Calculated properties

the gas-phase ion-pair formation e⁻ + SeO3 → SeO2⁺ + O⁻ + e⁻; CCSD(T)//ωB97X-D3(BJ) (remark: not checked against measurements); thermodynamic energy threshold E$_{thr}$ at 0 K: 12.40 eV
gas-phase dissociative ionization e⁻ + CH2OMe → OCH3⁺ (rearranged) + CH2 + 2 e⁻, parent molecule: methoxymethyl radical; r²SCAN-D4//ωB97X-D3(BJ) (remark: not checked against measurements); thermodynamic energy threshold E$_{thr}$ at 0 K: 11.34 eV